Simulation summary

- amorphous-phase InGaZnO₄, In atom (bonded to 6 O; 3.49 Å from the defect) at an O vacancy holding one H (charge +1; as H on metal; the missing O was bonded to 1 In, 1 Ga and 2 Zn; nearest metals Ga at 1.9 Å, In at 2.3 Å, Zn at 2.6 Å, Zn at 3.1 Å and In at 3.6 Å): HSE06 on r2SCAN geometries (remark: such values missed their lab check, which had only other elements; a learned potential made the glass; includes a lasting rearrangement of the glass) indium-115 quadrupolar coupling C_Q -185 MHz